DFT results

## tetragonal GdNpRu2 (P4/mmm), Mössbauer hyperfine parameters of 99Ru
r²SCAN results
δ(Ru) relative to metallic Ru: -0.09 mm/s
signed quadrupole coupling constant (QCC) of Ru: 0.04 mm/s
ruthenium electric field gradient (Vzz): 0.54 ×10²¹ V/m²
quadrupole asymmetry parameter for ruthenium: 0.00

## trigonal Rb2PbSnBi2 (P3m1)
r2SCAN+rVV10 results
atomic volume: 40.7 Å3/atom

## tetragonal LaNb2Ir2 (I4/mmm)
r²SCAN results
La 5d orbital occupancy per atom: 2.2
centre of gravity of the occupied La 5d states with respect to the Fermi energy: -2.38 eV
La 4f orbital occupancy per atom: 0.2
centre of gravity of the occupied La 4f states with respect to the Fermi energy: -2.08 eV
Nb 4d orbital occupancy per atom: 4.2
centre of gravity of the occupied Nb 4d states with respect to the Fermi energy: -2.93 eV

## Ca2InGa (P4/mmm)
r²SCAN results
first-neighbor distance r(Ca–Ga): 3.17 Å
first-neighbor distance r(Ca–In): 3.32 Å

## BaCoTaO5 (C2/c)
r2SCAN+U results
splitting between the top valence band and the next same-spin band: 0.00 eV

## orthorhombic LaCuGa2 (Cmmm)
r²SCAN results
La 5d orbital occupancy per atom: 2.1
centre of gravity of the occupied La 5d states with respect to the Fermi energy: -2.02 eV
La 4f orbital occupancy per atom: 0.1
centre of gravity of the occupied La 4f states with respect to the Fermi energy: -1.52 eV
Cu 3d orbital occupancy per atom: 9.7
centre of gravity of the occupied Cu 3d states with respect to the Fermi energy: -3.38 eV

## cubic HfVCo4 (F-43m)
r²SCAN results
average Hf Bader charge: 1.49 e
average V Bader charge: 0.81 e
average Co Bader charge: -0.58 e

## KY(SO4)2 (R-3)
r²SCAN results
sulfur electric field gradient (Vzz): -3.24 ×10²¹ V/m²
quadrupole asymmetry parameter for sulfur: 0.00
S NQCC (absolute value): 5.43 MHz
highest pure quadrupole resonance frequency of sulfur: 2.72 MHz